First-principles data

Hydrogen in an interstitial position next to substitutional strontium on the hafnium site in ferroelectric orthorhombic HfO2 was studied in HSE06 (remark: the host may rearrange around Sr_Hf–H_i(+1)), where its metastable (+1/0) thermodynamic transition level above the valence band edge equals 1.10 eV and its metastable (+1/0) thermodynamic transition level below the conduction band edge equals 4.98 eV.

Within r2SCAN, substitutional strontium on the zirconium site next to substitutional lanthanum on the zirconium site in monoclinic ZrO2 (space group P2_1/c) (remark: the host may rearrange around La_Zr–Sr_Zr(-1)) is found to have a metastable (-1/-2) thermodynamic transition level above the valence band edge of 1.33 eV.

La on Zr's site next to Ta on Hf's site in HfZrO4 (space group Pc) (an ordered alloy) was studied in HSE06, where its metastable (-1/-2) thermodynamic transition level above the valence band edge equals 5.16 eV, its metastable (-1/-2) thermodynamic transition level below the conduction band edge equals 0.42 eV, its metastable (-2/-3) thermodynamic transition level above the valence band edge equals 5.14 eV and its metastable (-2/-3) thermodynamic transition level below the conduction band edge equals 0.44 eV.

Substitutional zinc on the aluminum site next to substitutional silicon on the aluminum site in alpha-Al2O3 was studied in r2SCAN (remark: some electrons of Si_Al–Zn_Al(-4) may be the host's own; Si_Al–Zn_Al(-4) may not be converged), where its metastable (-3/-4) thermodynamic transition level above the valence band edge equals 7.45 eV.